Calculated properties

We ran PBEsol on a neutral silver vacancy (Vac_Ag) in BaAg2VS4 (#23) (simulation box of 32 atoms) and found that its DOS within ~0.4 eV of EF is 0.345 states/eV per atom, its spin polarisation near the Fermi level is 75.38 %, its net μ_spin per cell is 3.005 Bohr magnetons and its maximum atom-resolved spin moment is 0.795 Bohr magnetons.
When CrMo2Au12 (I4/m) is calculated with PBEsol+DMFT, the highest long-lived on-site d-electron moment in the paramagnetic (PM) phase is 4.476 Bohr magnetons and the largest equal-time local magnetic moment of any d shell is 4.538 Bohr magnetons.
We ran HSE06 on the (100) surface of Tl4InBr5 (I4/m) (20.7 Å film) and found that its electron affinity (EA) is 2.77 eV.
We ran HSE06 on Mg3Ru (#139) and found that its theoretical bandgap energy is 0.00 eV.
We ran HSE06 on the (100) surface plane of Rb2PtTe2 (#71) (thickness t = 4.0 Å) and found that its theoretical bandgap energy is 0.44 eV.
When BaWFeP2 (#119) is calculated with vdW-DF2, the theoretical bandgap energy is 0.00 eV.
We ran r²SCAN on a neutral magnesium vacancy (V_Mg) in MgLaNi2Ga2 (#164) (simulation box of 24 atoms) and found that its DOS within ~0.4 eV of EF is 0.613 states/eV per atom.
When Rh substituting for Sr (17-fold site) in β-Sr2SiO4 (P21/c) (1 in 8) is calculated with r²SCAN, the theoretical energy gap between occupied and unoccupied states is 0.964 eV.
We ran HSE06 on bromine on the chlorine site (Br_Cl) in SrHOCl (#186) (1 of 8 replaced) and found that its theoretical largest gap near EF is 6.358 eV and its theoretical energy gap between occupied and unoccupied states is 6.358 eV.
We ran PBEsol on the (100) surface of Hf3AuGa3 (C2/m) (9.6 Å film) and found that its DOS within ~0.2 eV of EF is 0.758 states/eV per atom.
We ran rVV10 on CdSbO2F (#11) and found that its harmonic mean of the directional hole effective masses is 0.948 m₀.
We ran PBEsol on Sn substituting for Ti (site 1 of 3) in Hf4Ti3CN6 (R3m) (8.33% Sn) and found that its DOS within ~0.4 eV of EF is 0.343 states/eV per atom.
We ran HSE06 on a neutral rhodium vacancy (V_Rh) in TiRh4Al3 (#123) (32-atom supercell, elemental reference states) (remark: doubtful: it includes the strain energy of another functional's geometry) and found that its formation energy E_f is 2.04 eV.
When the (100) surface plane of Nb2MnSi2 (#127) (thickness t = 12.6 Å) is calculated with MACE-MPA-0 (machine-learned potential) (remark: not the ground state), the specific surface energy is 2.11 J m-2.
We ran HSE06 on MgSnP (P4/nmm) and found that its theoretical bandgap energy is 0.00 eV.
When Nb4B7C (P-6m2) is calculated with HISS, the mean atomic volume is 9.5 Å^3/atom.